trigonal Hg2ZnSTe2 in P3m1, Li_Hg center (next to 4 Te), 1 in 8 by PBEsol -> unit cell dimension a 4.283 Å, c-axis lattice parameter 10.73 Å, average bond length at the dopant site (4 nearest neighbors) 2.640 Å, lattice volume change on a per-atom basis -2.519 %
HfTa3Nb2N6 in P3m1, neutral Nb vacancy (site 2 of 2), 48-atom cell by HSE06 -> mean density of states in a window of roughly ±0.4 eV centred on EF 0.198 states/eV per atom
monoclinic TiPd in P2_1/m by MS-PBEl (remark: doubtful: it includes the strain energy of another functional's geometry) -> formation energy from the elements -0.6 eV per atom
RuRh2Pt in I-4m2, (100) surface, 3.8 Å film by PET-OMAD-S (machine-learned potential) -> surface formation energy 2.6 J m-2
tetragonal Ba2LaCo2TaO8 in P4/mmm by PBEsol+DMFT -> long-time d-shell moment in the paramagnet (maximum over sites) 2.849 μ_B, largest instantaneous d-shell moment m_inst 2.885 μ_B
cubic Mo3Ir in Pm-3n, Pt_Ir center, 1 in 8 by TM (remark: doubtful: it includes the strain energy of another functional's geometry) -> substitutional energy 0.0 eV
orthorhombic CdZnS2 in Pna2_1, (100) slab, 10.2 Å film by HISS -> calculated band gap 3.3 eV
orthorhombic CsSc2F7 in Cmmm by r²SCAN -> unit cell dimension a 6.513 Å, cell length b 11.09 Å, c-axis lattice parameter 4.116 Å